When Sc2PdSb3 (P-4m2) (+0.75% biaxial strain parallel to (001)) is calculated with HSE06 hybrid DFT, the DOS within ~0.2 eV of E_F is 0.430 states/eV per atom. We ran r2SCAN meta-GGA on FeHf2Si2 (Immm) and found that its DOS within ~0.2 eV of E_F is 0.580 states/eV per atom, its Hill shear modulus is 120.0 GPa, its VRH-averaged elastic modulus E is 295.9 GPa, its VRH Poisson's ratio is 0.232, its speed of sound (longitudinal, polycrystalline) is 5.820 km/s and its polycrystalline transverse sound velocity is 3.437 km/s. When ReCoIn (I4mm) is calculated with DFT-LDA, the DOS within ~0.2 eV of E_F is 1.129 states/eV per atom, the Fermi-surface average of v_F is 2.311 10⁵ m/s, the Hill shear modulus is 71.73 GPa, the VRH-averaged elastic modulus E is 193.2 GPa, the C11 is 323.4 GPa and the C12 is 159.0 GPa. We ran rev-vdW-DF2+SOC on U2Ir2In (P4/mbm) and found that its DOS within ~0.2 eV of E_F is 2.087 states/eV per atom, its maximum spin magnetic moment on a single atom is 0.457 Bohr magnetons and its maximum absolute m_orb over all atomic sites is 0.818 Bohr magnetons.